Crystal & Symmetry & Theory & Volume [Å³ per atom] \\
\hline
N3 Ta2 W1 & P3 & MACE-MPA-0 (machine-learned potential) & 11.0 \\